Formula & Space group & Method & Remark & Result \\
\hline
tetragonal Y-V-Fe compound YVFe$_{2}$ & P4/mmm, No. 123 & r2SCAN & - & volume dependence of the magnetic moment, ∂ln m/∂ln V 1.13; modulus of hydrostatic compression 85.6 GPa \\
orthorhombic Mg-Rh-Pt compound Mg$_{5}$Rh$_{2}$Pt & Pbam, No. 55 & r2SCAN & - & color coordinate L* 79; redness (a*) 1; b* (CIELAB color) -1; CIE 1976 a,b chroma 1 \\
monoclinic B$_{8}$O & Pm, No. 6 & r²SCAN with spin–orbit coupling & - & VB spin splitting 0.00 meV; spin-orbit-induced spin splitting in the conduction band 0.00 meV \\
rhombohedral CrP$_{2}$S$_{6}$ & R3, No. 146 & r²SCAN+rVV10 & - & chromium site moment 2.59 μ_B \\
monoclinic Pt-Ag-Au compound PtAg$_{4}$Au & C2/m, No. 12 & r2SCAN & - & shear modulus 36.2 GPa; Young's modulus E 99.6 GPa; ν 0.38; crystal density 13.5 g/cm³; modulus of hydrostatic compression 133 GPa; elastic anisotropy index Aᵁ 1.3 \\
orthorhombic barium zinc germanide (Ba$_{3}$Zn$_{2}$Ge$_{3}$) & Cmcm, No. 63 & r2SCAN & - & atomic volume 27.3 Å³/atom \\
orthorhombic chromium iridium boride (Cr$_{2}$IrB$_{2}$) & Immm, No. 71 & r2SCAN & - & atomic volume 10.6 Å³/atom \\
rhombohedral K$_{7}$Ta(SO$_{4}$)$_{6}$ & R$\bar{3}$, No. 148 & HSE06 & - & computed E$_{g}$ (direct) 5.32 eV; computed SOC-corrected band gap 5.19 eV; computed SOC-corrected minimum direct gap 5.21 eV \\
hexagonal Ti-Mn-Rh-Al compound Ti$_{3}$MnRh$_{2}$Al$_{3}$ & P$\bar{6}$2m, No. 189 & r2SCAN & - & nearest-neighbour Ti–Mn distance 2.42 Å; nearest-neighbour Ti–Rh distance 2.66 Å; nearest-neighbour Rh–Al distance 2.68 Å \\
monoclinic rubidium gadolinium oxide (Rb$_{3}$GdO$_{3}$) & C2/m, No. 12 & r²SCAN+rVV10 & - & net magnetic moment μ 0.00 Bohr magnetons per atom \\
tetragonal spinel LiZnNbO$_{4}$ & P4$_{3}$22, No. 95 & r²SCAN shifted to the HSE06 gap & - & threshold energy for direct absorption of 1 per micrometer 4.75 eV; computed absorption edge offset above E$_{g}$ 0.17 eV; threshold energy for direct absorption of 10 per micrometer 5.50 eV; coefficient of direct absorption for 589 nm light 0.00 per μm; theoretical maximum power conversion efficiency of a 0.5 μm thick solar cell from direct absorption 0.0 % \\
EuCo2Ga3 & Cmcm & r2SCAN & - & Eu 5d orbital occupancy per atom 1.8; normalized first moment of the occupied Eu 5d projected density of states about E$_{F}$ -2.96 eV; Eu 4f orbital occupancy per atom 6.8; normalized first moment of the occupied Eu 4f projected density of states about E$_{F}$ -0.35 eV; Co 3d orbital occupancy per atom 7.8; normalized first moment of the occupied Co 3d projected density of states about E$_{F}$ -2.29 eV \\
orthorhombic Sc$_{4}$SnCBi & Cmcm, No. 63 & r2SCAN & - & plasma frequency ω$_{p}$ 2.11 eV; v$_{F}$,rms 2.24 ×10⁵ m/s; bulk resistivity × electron mean free path 27.1 ×10⁻¹⁶ Ω m²; ħω_p,min 2.05 eV; max. plasma freq. 2.17 eV; best-axis ρλ 26.9 ×10⁻¹⁶ Ω m² \\
tetragonal Pd-Pt-Cu-In compound PdPtCuIn & I$\bar{4}$m2, No. 119 & r2SCAN & - & C$_{11}$ 223 GPa; C$_{12}$ 140 GPa; C$_{13}$ 151 GPa; C$_{33}$ 218 GPa; C$_{44}$ 75.5 GPa; C$_{66}$ 73.4 GPa \\
tetragonal Mg-Ni-Ga compound Mg$_{2}$NiGa$_{8}$ & P4/mmm, No. 123 & r2SCAN & - & interband ε$_{2}$ at 0.5 eV 189; interband ε$_{2}$ at 0.75 eV 106; interband ε$_{2}$ at 1 eV 63; interband ε$_{2}$ at 1.25 eV 47; interband ε$_{2}$ at 1.5 eV 37; interband ε$_{2}$ at 2 eV 28 \\
orthorhombic Rh-Au-Zn compound RhAuZn$_{6}$ & Fmmm, No. 69 & r2SCAN & - & computed energy band gap 0.00 eV \\
orthorhombic Ra$_{4}$CaCu$_{2}$O$_{6}$(CO$_{3}$) & Amm2, No. 38 & r²SCAN+U & Its Cu is formally divalent, but has no moment here. Opposed spins weren't tried, and may lie lower and have a far wider gap, so this state and its values may be false & computed E$_{g}$ (direct) 0.99 eV; computed SOC-corrected band gap 0.74 eV; computed SOC-corrected minimum direct gap 0.97 eV \\
cubic Co-Rh-Zn-Al compound CoRhZnAl & F$\bar{4}$3m, No. 216 & r2SCAN & metallic, and in good metals electrons carry most of the heat & ratio of bulk to shear moduli (K/G) 1.82; longitudinal sound velocity 5.92 km s⁻¹; transverse sound velocity 3.33 km s⁻¹; Debye-averaged speed of sound 3.71 km s⁻¹; Θ$_{D}$ 474 K; minimum lattice thermal conductivity 1.3 W m-1 K-1 \\
Ti2TaO6 & C2/m & r²SCAN+U & - & C$_{46}$ 8.5 GPa \\
tetragonal Hf-Ta-Ru compound Hf$_{4}$TaRu$_{5}$ & P4/mmm, No. 123 & r2SCAN & - & interband ε$_{2}$ at 3 eV 19; interband ε$_{2}$ at 5 eV 14 \\
monoclinic bismuth sulfide (Bi$_{2}$S$_{3}$) & C2/m, No. 12 & r²SCAN+rVV10 shifted to the HSE06 gap & - & RI at 589 nm (along b) 4.22; RI (λ = 589 nm, ⊥ ab plane) 4.28; refractive index n$_{a}$ at 589 nm 4.46 \\
tetragonal barium magnesium palladium arsenide (Ba$_{2}$MgPd$_{3}$As$_{4}$) & P$\bar{4}$m2, No. 115 & r2SCAN & - & barium 5d density of states at the Fermi energy per eV per barium atom 0.19; palladium 4d density of states at the Fermi energy per eV per palladium atom 0.33; arsenic 4s density of states at the Fermi energy per eV per arsenic atom 0.019; arsenic 4p density of states at the Fermi energy per eV per arsenic atom 0.42 \\
orthorhombic La-Ag-Au-Zn compound La$_{2}$AgAuZn$_{4}$ & Amm2, No. 38 & r2SCAN & - & color coordinate L* 83; redness (a*) -4; b* (CIELAB color) 6; CIE 1976 a,b chroma 8 \\
C40 VGe$_{2}$ & - & r2SCAN & - & absorptive part ε$_{2}$ of the interband dielectric function averaged from 800 to 2500 nm 26 \\